Computed values

[r2SCAN-L] stannite Cu2ZnGeSe4 [I-42m]: cell parameter a = 5.605 angstrom, c = 11.256 angstrom [experiment: a = 5.61 Å (reported as stannite, Cu/Zn disorder likely, X-ray diffraction)]